r2SCAN+rVV10 gives a nearest-neighbor C_S–C_S pair on opposite sides of a free-standing 2H-MoS2 monolayer (remark: not checked against measurements) a binding energy (positive if they attract) (between neutral defects) of 0.52 eV.